thermal ALD of NiSi on Ni/Si-terminated NiSi(111) from Ni(dmap)2, then SiHCl3, then H2, doses: 10 Pa for 2 s then 100 Pa for 10 s then 100 Pa for 10 s, with 5 s purges, dmap: 1-dimethylamino-2-propoxide; a mean-field microkinetic model on r2SCAN+rVV10//rev-vdW-DF2 (worse than guessing on published processes) (remark: this model missed its lab check; the precursor already loosens a ligand as it lands; the model has no sink for the precursor's carbon, so any that stays limits growth; saturation is unsure, as dense layers rebuild the surface; no growth of NiSi, with solid C favoured; that may be false, as this functional puts deposition too far uphill); net growth per cycle (GPC) of Ni at 200 °C 0.014 atoms/nm²
thermal ALD of nickel on a Ni(111) surface from Ni(tmeda)Cl2 (tmeda = N,N,N',N'-tetramethylethylenediamine) followed by N2H4, doses: 10 Pa for 2 s then 100 Pa for 10 s, with 5 s purges, tmeda: tetramethylethylenediamine; a mean-field microkinetic model on RPBE//rev-vdW-DF2 (worse than guessing on published processes) (remark: this model missed its lab check; the model has no sink for the precursor's carbon, so any that stays limits growth; the precursor may be bound too weakly, as this method favours another spin; saturation is unsure, as dense layers rebuild the surface; unlimited, CVD-like growth from an endless supply of gas, with solid C favoured); net growth per cycle (GPC) of Ni at 400 °C 2.2 atoms/nm²